Computed values

We ran LDA on YSiGeTaO8 (I-4m2, no. 119) (remark: doubtful: it includes the strain energy of another functional's geometry) and found that its YSi2TaO8–YGe2TaO8 mixing energy (I-4m2 endmembers as reference) is 11.04 meV/atom.